## indium gallium zinc oxide InGaZnO4 (space group P2/m), Li_Zn center, Ga and Zn ordered in rows, charge 0, spin 1/2, about C1 symmetry, nucleus: Li with 4 O at 1.95 to 2.03 Å, part of the defect, 2.03 Å from the atom with the most spin
r2SCAN on HSE06 geometries results
contact hyperfine coupling to the lithium-7 nucleus: -2.63 MHz
⁷Li dipolar hyperfine coupling T (A∥ = a_iso + 2T): 2.10 MHz
e²qQ/h for ⁷Li: -0.12 MHz
atomic spin population (Voronoi partitioning): -0.005 electrons

## alpha-quartz SiO2, (Li_i + V_Si) complex, charge -2, spin 1/2, about C1 symmetry, nucleus: Li with 4 O at 1.79 to 1.89 Å, part of the defect, 1.89 Å from the atom with the most spin
PBEsol on HSE06 geometries results
remark: HSE06, which gave the structure, may spread the hole too far
contact hyperfine coupling to the lithium-7 nucleus: -3.60 MHz
⁷Li dipolar hyperfine coupling T (A∥ = a_iso + 2T): 2.06 MHz
e²qQ/h for ⁷Li: -0.23 MHz
atomic spin population (Voronoi partitioning): -0.003 electrons

## c-In2O3, Li_In center, charge -1, spin 1/2, on the In site with 6 O at a mean 2.19 Å, about C1 symmetry, nucleus: Li with 3 O at 1.92 to 2.33 Å, part of the defect, 2.78 Å from the atom with the most spin
DD-PBE0 on HSE06 geometries results
remark: this charge is never the stable one
contact hyperfine coupling to the lithium-7 nucleus: -1.81 MHz
⁷Li dipolar hyperfine coupling T (A∥ = a_iso + 2T): 1.35 MHz
e²qQ/h for ⁷Li: -0.14 MHz
atomic spin population (Voronoi partitioning): -0.001 electrons